DFT results

crystal & symmetry & case & theory & remark & result \\
\hline
ordered Hf0.5Zr0.5O2 & P-1 & As_O, ordered alloy, Wyckoff position 2i with 1 Hf, 2 Zr and 1 O neighbors at an average distance of 2.20 Å & G0W0 from r²SCAN + r²SCAN relaxation energies & the host's gap may be too narrow; not converged with the cell's size; not checked against measurements & transition level (+3/+1) above Ev 2.80 eV; transition level (+1/-1) above Ev 3.60 eV \\
(Mg, Ta)-codoped w-GaN with Mg on 16.7% and Ta on 8.33% of cation sites & - & 0 GPa, Ga36Mg8Ta4N48 quasirandom supercell, single configuration & r²SCAN & the same calculation in r2SCAN+rVV10 missed its lab check & high-frequency relative permittivity ε∞ perpendicular to c 5.47; electronic dielectric constant along [0001] 5.63 \\